Calculated properties

Crystal	Case	Functional	Remark	Result
aqueous Sn–N bond cleavage by H2O in SnF$_{3}$-NHSn(OH)$_{3}$ (oxidized Sn nitride surface cluster)	hydrolysis pathway, in pure water, 3 extra water molecules treated explicitly	ωB97M-V/C-PCM//B3LYP-D4	this method missed its lab check; includes the metal's uptake of water; the metal may hold too few waters; forms with a further bridge, which can be much lower, were left out	Gibbs free energy of association of the separated reactants into the reactant complex at 25 °C -192.4 kJ/mol; transition-state Gibbs energy with respect to the separated reactants (Sn–N scission, 25 °C) -106.0 kJ/mol; Gibbs free energy change from the separated reactants to the product complex at 25 °C -191.7 kJ/mol
reaction SiH(SiH$_{3}$)(OH)-SiH$_{3}$ + NH$_{2}$O⁻ (Si-Si cleavage, aqueous, Si cluster model)	3 added explicit waters, c(etchant) = 1 mol/L, along the associative path	ωB97M-V/C-PCM//B3LYP-D4	this method missed its lab check	Gibbs free energy of association of the separated reactants into the reactant complex at 25 °C -27.2 kJ/mol; ΔG at 25 °C from the separated reactants to the first transition state (Si–O bond formation with hydrogen transfer) 6.2 kJ/mol; Gibbs free energy of the first intermediate (adduct) relative to the separated reactants at 25 °C -16.0 kJ/mol; Gibbs free energy of TS2 (Si–Si bond cleavage) relative to the separated reactants at 25 °C -0.7 kJ/mol; G(INT2) − G(separated reactants) at 25 °C (bond broken, new group on the center) -16.3 kJ/mol; ΔG‡ for H transfer via TS3 measured from the separated reactants at 25 °C -13.3 kJ/mol
SiGe cluster model SiH$_{2}$(GeH$_{3}$)-H undergoing Si-H oxidation by H$_{2}$SO$_{5}$ in water	1 mol dm⁻³ preassociated etchant, 3 further water molecules treated explicitly, oxidation in one elementary step	ωB97M-V/C-PCM//B3LYP-D4	this method missed its lab check	Gibbs free energy of association of the separated reactants into the reactant complex at 25 °C 38.0 kJ/mol; Gibbs free energy change from the separated reactants to the product complex at 25 °C -394.4 kJ/mol
aqueous W–N bond cleavage by H2O in WO$_{2}$(OH)-NHWO$_{2}$OH (oxidized W nitride surface cluster)	hydrolysis pathway, in pure water, 3 extra water molecules treated explicitly	PBE0-D3(BJ)/SMD//B3LYP-D4	this method missed its lab check; includes the metal's uptake of water; the metal may hold too few waters; forms with a further bridge, which can be much lower, were left out	Gibbs free energy of association of the separated reactants into the reactant complex at 25 °C -36.2 kJ/mol; transition-state Gibbs energy with respect to the separated reactants (W–N scission, 25 °C) -13.4 kJ/mol; Gibbs free energy change from the separated reactants to the product complex at 25 °C -98.0 kJ/mol
the aqueous cleavage of the Zr-O bond of ZrF3-OSi(OH)3 (a cluster model of a silicate of Zr) by water	3 further explicit waters, in pure water, hydrolysis	r2SCAN-D4/SMD//B3LYP-D4	this method missed its lab check; includes the metal's uptake of water; the metal may hold too few waters; forms with a further bridge, which can be much lower, were left out	Gibbs free energy of association of the separated reactants into the reactant complex at 25 °C -77.7 kJ/mol; transition-state Gibbs energy with respect to the separated reactants (Zr–O scission, 25 °C) -26.8 kJ/mol; Gibbs free energy change from the separated reactants to the product complex at 25 °C -52.6 kJ/mol
the aqueous cleavage of the Hf-O bond of Hf(OH)3-OHf(OH)3 (a cluster model of HfO2) by F⁻	6 further explicit waters, etchant at 1 mol/L, a path on which the metal first binds the new group	ωB97M-V/SMD//B3LYP-D4	this method missed its lab check; includes the metal's uptake of water; the metal may hold too few waters; forms with a further bridge, which can be much lower, were left out	Gibbs free energy of association of the separated reactants into the reactant complex at 25 °C -125.1 kJ/mol; relative Gibbs energy of TS1 (Hf-F formation, 25 °C, separated reactants taken as zero) -95.0 kJ/mol; Gibbs free energy of the intermediate (bond intact, new non-water ligand on the metal) relative to the separated reactants at 25 °C -152.2 kJ/mol; Gibbs free energy change ΔG on going from the separated reactants to the second TS (Hf–O scission) at 25 °C -104.8 kJ/mol; Gibbs free energy change from the separated reactants to the product complex at 25 °C -140.2 kJ/mol
reaction of NH$_{3}$ with WO$_{2}$(OH)–OWO$_{2}$OH (model compound for WO$_{3}$) that cleaves the W–O linkage in aqueous solution	explicit solvation by 3 further H2O, 1 mol dm⁻³ etchant, mechanism in which the metal first coordinates the new ligand	ωB97M-V/C-PCM//B3LYP-D4	this method missed its lab check; includes the metal's uptake of water; the metal may hold too few waters; forms with a further bridge, which can be much lower, were left out	Gibbs free energy of association of the separated reactants into the reactant complex at 25 °C -95.1 kJ/mol; relative Gibbs energy of TS1 (W-N formation, 25 °C, separated reactants taken as zero) -41.9 kJ/mol; Gibbs free energy of the intermediate (bond intact, new non-water ligand on the metal) relative to the separated reactants at 25 °C -96.6 kJ/mol; Gibbs free energy change ΔG on going from the separated reactants to the second TS (W–O scission) at 25 °C -64.0 kJ/mol; Gibbs free energy change from the separated reactants to the product complex at 25 °C -75.5 kJ/mol
Si-H oxidation in SiH$_{3}$-H by H$_{2}$O$_{2}$ with F⁻ in water	3 additional explicit water molecules, 1 M preassociated etchant, stepwise oxidation	PBE0-D3(BJ)/SMD//B3LYP-D4	this method missed its lab check	Gibbs free energy of association of the separated reactants into the reactant complex at 25 °C 18.0 kJ/mol; free energy of TS1 with respect to the isolated reactants at 25 °C (Si–O formation with 2 H transfers) 67.9 kJ/mol; relative Gibbs energy of the intermediate adduct (25 °C, separated reactants taken as zero) 69.0 kJ/mol; free energy of the second transition state (H–O bond forming, Si–H and O–O bonds breaking, hydrogen transfer) with respect to the isolated reactants at 25 °C 106.2 kJ/mol; Gibbs free energy change from the separated reactants to the product complex at 25 °C -401.4 kJ/mol
the aqueous cleavage of the Si-O bond of Si(OH)2-O in the ring Si(OH)2O(SiH2O)4 (a cluster model of SiO2) by OH⁻ with N(CH3)4⁺	3 further explicit waters, etchant at 1 mol/L, its parts already together, associative path	LC-ωPBE-D3(BJ)/SMD//B3LYP-D4	this method missed its lab check	Gibbs free energy of association of the separated reactants into the reactant complex at 25 °C -35.5 kJ/mol; ΔG at 25 °C from the separated reactants to the first transition state (Si–O bond formation with hydrogen transfer) 35.0 kJ/mol; relative Gibbs energy of the intermediate adduct (25 °C, separated reactants taken as zero) -11.1 kJ/mol; Gibbs free energy change ΔG on going from the separated reactants to the second TS (Si–O scission) at 25 °C 15.8 kJ/mol; Gibbs free energy change from the separated reactants to the product complex at 25 °C -30.3 kJ/mol
aqueous cleavage of the Sn-O bond of Sn(OH)3-OSn(OH)2CH3 (a cluster model of a tin-oxo resist) by F⁻	explicit solvation by 3 further H2O, 1 mol dm⁻³ etchant, mechanism in which the metal first coordinates the new ligand	LC-ωPBE-D3(BJ)/SMD//B3LYP-D4	this method missed its lab check; includes the metal's uptake of water; the metal may hold too few waters; forms with a further bridge, which can be much lower, were left out	Gibbs free energy of association of the separated reactants into the reactant complex at 25 °C -42.6 kJ/mol; Gibbs free energy change ΔG on going from the separated reactants to the second TS (Sn–O scission) at 25 °C -19.0 kJ/mol; Gibbs free energy change from the separated reactants to the product complex at 25 °C -37.4 kJ/mol
the aqueous cleavage of the Si-H bond of Si(SiH3)3-H (a cluster model of silicon) by HF2⁻	no further explicit waters, etchant at 1 mol/L, associative path	ωB97M-V/SMD//B3LYP-D4	this method missed its lab check; with so few waters the separated reactants lie too high, so the etchant seems too reactive	Gibbs free energy of association of the separated reactants into the reactant complex at 25 °C 23.6 kJ/mol; relative Gibbs energy of TS1 (Si-F formation, 25 °C, separated reactants taken as zero) 71.3 kJ/mol; relative Gibbs energy of the intermediate adduct (25 °C, separated reactants taken as zero) 53.2 kJ/mol; free energy of the second transition state (Si–H bond breaking and hydrogen transfer) with respect to the isolated reactants at 25 °C 74.6 kJ/mol; Gibbs free energy change from the separated reactants to the product complex at 25 °C -48.8 kJ/mol
the aqueous cleavage of the Si-C bond of SiF3-CH2F (a cluster model of a low-k film, as made or after a plasma) by water	3 further explicit waters, in pure water, associative path	DLPNO-CCSD(T)/CBS//B3LYP-D4 plus ωB97M-V/SMD solvation	this method missed its lab check	Gibbs free energy of association of the separated reactants into the reactant complex at 25 °C 28.2 kJ/mol; ΔG at 25 °C from the separated reactants to the first transition state (Si–O bond formation with hydrogen transfer) 40.0 kJ/mol; relative Gibbs energy of the intermediate adduct (25 °C, separated reactants taken as zero) 14.1 kJ/mol; ΔG(isolated reactants → transition state 2) for Si–C cleavage accompanied by H transfer at 25 °C 145.4 kJ/mol; Gibbs free energy change from the separated reactants to the product complex at 25 °C -96.5 kJ/mol